Calculated properties

DFT-r2SCAN predicts that hydrogen interstitial close to the amorphous HfO2/amorphous In3GaZn2O8 interface (0.6 Å deep in the amorphous HfO2 measured from interface #1, number of bonds: 1 to O for charge +1 e, 2 to Hf and 1 to Zn for charge -1 e) (remark: one site in one model; one charge is only metastable; the same calculation in HSE06 missed its lab check) has a +1/0 trap level above the valence band edge of amorphous In3GaZn2O8 of 3.85 eV and a +1/-1 trap level above the valence band edge of amorphous In3GaZn2O8 of 2.22 eV.